First-principles data

r²SCAN predicts that V_O near the interface of SiO2 on Si0.75Ge0.25(110), Si0.75Ge0.25 lattice-matched in plane to Si (d = 3.4 Å from interface 2 into a-SiO2, local coordination 2 × Si) (remark: one site in one model; one charge is only metastable; its rebonding leaves an atom further out short of a bond; the same calculation in HSE06 missed its lab check) has a (+2/0) charge transition level above the VBM of Si0.75Ge0.25 of -0.62 eV.
TASK predicts that Au on Si's site near the interface of pseudomorphic Si0.75Ge0.25 on Si(001) (distance from interface 1 into Si0.75Ge0.25 = 2.1 Å, 4 bonds to Si) (remark: one site in one model; one charge is only metastable) has a (+1/0) charge transition level above the VBM of Si0.75Ge0.25 of -0.04 eV and a (-1/-2) charge transition level above the VBM of Si0.75Ge0.25 of 0.84 eV.